monoclinic Cd$_{2}$Ti$_{4}$SiC (P2/m), (1,1) superlattice; PET-OMAD-S (machine-learned potential); heat of formation: -0.33 eV atom⁻¹
orthorhombic Li$_{2}$PbPH (Cmcm); DFT (PBEsol); heat of formation: -0.24 eV atom⁻¹
CoSe, sheet; r2SCAN meta-GGA (remark: doubtful: it includes the strain energy of another functional's geometry); heat of formation: -0.10 eV atom⁻¹
HfPtNi4 (F-43m); DFT (PBEsol); heat of formation: -0.55 eV atom⁻¹
orthorhombic Ni$_{2}$Pd$_{2}$Si (Cmmm), (3,3) superlattice; WC (remark: doubtful: it includes the strain energy of another functional's geometry); heat of formation: -0.30 eV atom⁻¹
orthorhombic Sr$_{4}$NiCo$_{3}$ (Pmm2); BEEF-vdW (remark: doubtful: it includes the strain energy of another functional's geometry); heat of formation: 0.20 eV atom⁻¹
AlAs (P42/mnm); HSE06 hybrid DFT; heat of formation: -0.57 eV atom⁻¹; vs measured: AlAs (F-43m): formation enthalpy = -27.8 kcal/mol (298 K)
orthorhombic Rb$_{2}$AgP (Cmcm); PET-OMAD-S (machine-learned potential); heat of formation: -0.30 eV atom⁻¹